Simulation summary

| compound | symmetry | system | measured | theory | remark | result |
|---|---|---|---|---|---|---|
| andalusite (Al₂SiO₅) | - | substitutional gallium impurity at the silicon site, 1/4 substitution | undoped Al2SiO5 (andalusite, Pnnm): band gap 9.2 eV (300 K, normal-incidence specular reflectance) | DD-RSH-CAM | doubtful | calculated widest DOS gap near the Fermi level E_F 6.136 eV |
| alpha-NbPd₃ | - | substitutional aluminum impurity at the niobium site, 1/9 substitution | - | r2SCAN meta-GGA | - | average DOS within approximately ±0.4 eV of the Fermi level 0.453 states/eV per atom |
| intermetallic Y₆GaSn₂(10-10) slab | P-62m | slab thickness = 21.3 Å | - | optB88-vdW | doubtful: it includes the strain energy of another functional's geometry | surface formation energy 1.20 J/m^2 |
| Mg₃ZnPt₆Si₂ (magnesium zinc platinum silicide) | R3m | - | - | rev-vdW-DF2 | - | average DOS within approximately ±0.4 eV of the Fermi level 0.257 states/eV per atom |
| Na₂Li₂HfO₄ (sodium lithium hafnium oxide) | C2/m | neutral vacancy on the sodium sublattice, 27-atom supercell | - | DSH | - | calculated widest DOS gap near the Fermi level E_F 3.697 eV; net spin magnetic moment per cell 1 μ_B; maximum local spin moment 0.448 μ_B |
| CuCr5Se8 | I-4m2 | neutral Se vacancy (next to 3 Cr and 1 Cu), 28-atom cell | - | r2SCAN meta-GGA | - | average DOS within approximately ±0.4 eV of the Fermi level 0.273 states/eV per atom; spin polarization near E_F 95.64 %; net spin magnetic moment per cell 32 μ_B; maximum local spin moment 3.482 μ_B |
| WMo₃Se₃Te₅ | P1 | - | - | vdW-DF3-opt2 | - | calculated widest DOS gap near the Fermi level E_F 0.601 eV; calculated HOMO-LUMO gap 0.601 eV |
| SnSi₁₅ (tin silicide) | P3m1 | neutral vacancy on the silicon sublattice (site 9 of 15), 64-atom supercell | - | DFT-LDA | - | average DOS within approximately ±0.4 eV of the Fermi level 0.114 states/eV per atom |
| intermetallic BaMgCu₂(11-20) slab | R-3m | slab thickness = 6.8 Å | - | TM | doubtful: it includes the strain energy of another functional's geometry | surface formation energy 0.87 J/m^2 |
| Hf₂TiV₂S₁₀ (hafnium titanium vanadium sulfide) | P-3m1 | - | - | r2SCAN+rVV10 | - | average DOS within approximately ±0.4 eV of the Fermi level 0.320 states/eV per atom; spin polarization near E_F 79.17 %; maximum local spin moment 1.247 μ_B |
| SrOsO₃ (strontium osmium oxide) | C2/m | (001) surface, slab thickness = 8.2 Å | - | r2SCAN+rVV10 | - | surface formation energy 1.10 J/m^2 |
| Ta₂Nb₄CN₅(100) slab | C2/m | slab thickness = 5.6 Å | - | r2SCAN meta-GGA | - | workfunction 3.43 eV |